Computed values

Within ωB97M-V//ωB97X-D3(BJ), the HfCl2(OH)⁻ + Cl dissociation channel of isolated HfCl3(OH)⁻ (remark: not checked against measurements) is found to have an energy change on dissociation at 0 K of 4.89 eV.
Within ωB97M-V//ωB97X-D3(BJ), the gas-phase dissociation TaCl4(NSi2H6)⁺ → TaCl3(NSi2H6) + Cl⁺ (remark: not checked against measurements) is found to have an energy change on dissociation at 0 K of 7.45 eV.
Within ωB97M-V//ωB97X-D3(BJ), the gas-phase dissociation ZrCp(NMe2)2⁺ → Zr(NMe2)2⁺ + Cp (remark: not checked against measurements) is found to have an energy change on dissociation at 0 K of 4.72 eV.
the gas-phase dissociation GeH2(iPr)⁻ → GeH(iPr)⁻ + H was studied in ωB97M-V//ωB97X-D3(BJ) (remark: not checked against measurements), where its energy change on dissociation at 0 K equals 3.02 eV.
Within ωB97M-V//ωB97X-D3(BJ), the gas-phase fragmentation of RuCl2(CO)⁺ to Cl⁺ and neutral RuCl(CO) (remark: not checked against measurements; a ground state's spin is unsure) is found to have an energy change on dissociation at 0 K of 7.12 eV.
the gas-phase dissociation MoH6⁺ (rearranged) → MoH5⁺ (rearranged) + H was studied in ωB97M-V//ωB97X-D3(BJ) (remark: not checked against measurements), where its energy change on dissociation at 0 K equals 2.53 eV.
the gas-phase dissociation SnCl3(OPh)⁻ → SnCl2(OPh)⁻ + Cl was studied in ωB97M-V//ωB97X-D3(BJ) (remark: not checked against measurements), where its energy change on dissociation at 0 K equals 1.89 eV.
Within ωB97M-V//ωB97X-D3(BJ), the gas-phase dissociation ZnEt(SMe)⁻ → ZnEt⁻ + SMe (remark: not checked against measurements) is found to have an energy change on dissociation at 0 K of 2.56 eV.
the gas-phase dissociation HfBr(NMe2)2⁻ → Hf(NMe2)2⁻ + Br was studied in ωB97M-V//ωB97X-D3(BJ) (remark: not checked against measurements), where its energy change on dissociation at 0 K equals 4.98 eV.
the gas-phase dissociation SiH2(OtBu)⁺ → SiH2⁺ + OtBu was studied in ωB97M-V//ωB97X-D3(BJ) (remark: not checked against measurements), where its energy change on dissociation at 0 K equals 6.14 eV.
the gas-phase dissociation SeMe(NCO)⁺ → Se(NCO) + CH3⁺ was studied in ωB97M-V//ωB97X-D3(BJ) (remark: not checked against measurements), where its energy change on dissociation at 0 K equals 3.82 eV.
the gas-phase dissociation TiF4(py)⁺ (in loosely held pieces) → TiF3(py)⁺ + F (py: pyridine) was studied in ωB97M-V//ωB97X-D3(BJ) (remark: not checked against measurements), where its energy change on dissociation at 0 K equals 2.16 eV.
Within ωB97M-V//ωB97X-D3(BJ), the gas-phase fragmentation of MoF5Cl⁺ to F⁺ and neutral MoF4Cl (remark: not checked against measurements) is found to have an energy change on dissociation at 0 K of 9.18 eV.
the gas-phase dissociation InMe3(C2H4)⁺ → InMe3 + C2H4⁺ was studied in ωB97M-V//ωB97X-D3(BJ) (remark: not checked against measurements), where its energy change on dissociation at 0 K equals 2.77 eV.
Within ωB97M-V//ωB97X-D3(BJ), the gas-phase dissociation MoCl4(OiPr)⁻ → MoCl3(OiPr) + Cl⁻ (remark: not checked against measurements) is found to have an energy change on dissociation at 0 K of 2.44 eV.
Within ωB97M-V//ωB97X-D3(BJ), the gas-phase dissociation GeHMe2Cl⁺ → GeMe2Cl + H⁺ (remark: not checked against measurements) is found to have an energy change on dissociation at 0 K of 7.13 eV.
the CoHF⁻ + F dissociation channel of isolated CoHF2⁻ was studied in ωB97M-V//ωB97X-D3(BJ) (remark: not checked against measurements), where its energy change on dissociation at 0 K equals 4.91 eV.
Within ωB97M-V//ωB97X-D3(BJ), the gas-phase dissociation SiPh(OMe)2⁺ → SiPh(OMe) + OCH3⁺ (rearranged) (remark: not checked against measurements) is found to have an energy change on dissociation at 0 K of 4.67 eV.
the gas-phase dissociation Ga(CH2SiMe3)Cl2⁻ → Ga(CH2SiMe3)Cl + Cl⁻ was studied in ωB97M-V//ωB97X-D3(BJ) (remark: not checked against measurements), where its energy change on dissociation at 0 K equals 2.03 eV.
the gas-phase fragmentation of HCOOH⁺ to H⁺ and neutral HOCO (parent molecule: formic acid) was studied in ωB97M-V//ωB97X-D3(BJ) (remark: not checked against measurements), where its energy change on dissociation at 0 K equals 6.56 eV.
Within ωB97M-V//ωB97X-D3(BJ), the gas-phase dissociation SnMe(OH)⁺ → SnMe⁺ + OH (remark: not checked against measurements) is found to have an energy change on dissociation at 0 K of 2.41 eV.
the gas-phase dissociation Ga(OAc)⁺ → Ga + OAc⁺ (rearranged) was studied in ωB97M-V//ωB97X-D3(BJ) (remark: not checked against measurements), where its energy change on dissociation at 0 K equals 3.38 eV.
the gas-phase dissociation YCl2(NHMe)⁻ → YCl(NHMe)⁻ + Cl was studied in ωB97M-V//ωB97X-D3(BJ) (remark: not checked against measurements), where its energy change on dissociation at 0 K equals 5.27 eV.
Within ωB97M-V//ωB97X-D3(BJ), NH2 neutral loss (RuCl(NH2)⁻ → RuCl⁻, gas phase) (remark: not checked against measurements) is found to have an energy change on dissociation at 0 K of 3.62 eV.
Within ωB97M-V//ωB97X-D3(BJ), the gas-phase dissociation Fe(CO)4(SMe2)⁺ → Fe(CO)3(SMe2) + CO⁺ (remark: not checked against measurements; the double hybrid and the other functionals disagree; a ground state's spin is unsure) is found to have an energy change on dissociation at 0 K of 8.87 eV.
Within ωB97M-V//ωB97X-D3(BJ), the gas-phase dissociation GeH3(OtBu)⁺ → GeH3⁺ + OtBu (remark: not checked against measurements) is found to have an energy change on dissociation at 0 K of 2.55 eV.
the gas-phase dissociation CuCl(py)⁻ → Cu(py)⁻ (as loosely held pieces) + Cl (py: pyridine) was studied in ωB97M-V//ωB97X-D3(BJ) (remark: not checked against measurements), where its energy change on dissociation at 0 K equals 5.03 eV.
Within ωB97M-V//ωB97X-D3(BJ), the gas-phase dissociation Me2S2⁻ → CH3SSCH2⁻ + H (parent molecule: dimethyl disulfide) (remark: not checked against measurements) is found to have an energy change on dissociation at 0 K of 2.66 eV.
the gas-phase dissociation AlF(OH)2⁺ → AlF(OH)⁺ + OH was studied in ωB97M-V//ωB97X-D3(BJ) (remark: not checked against measurements), where its energy change on dissociation at 0 K equals 1.95 eV.
the gas-phase fragmentation of ZnFI⁺ to F⁺ and neutral ZnI was studied in ωB97M-V//ωB97X-D3(BJ) (remark: not checked against measurements), where its energy change on dissociation at 0 K equals 12.43 eV.
Within ωB97M-V//ωB97X-D3(BJ), the gas-phase dissociation TeH(NEtMe)⁻ (in loosely held pieces) → TeH⁻ + NEtMe (remark: not checked against measurements) is found to have an energy change on dissociation at 0 K of 0.32 eV.
Within ωB97M-V//ωB97X-D3(BJ), CO neutral loss (Mn(CO)5⁻ → Mn(CO)4⁻, gas phase) (remark: not checked against measurements; the double hybrid and the other functionals disagree) is found to have an energy change on dissociation at 0 K of 2.00 eV.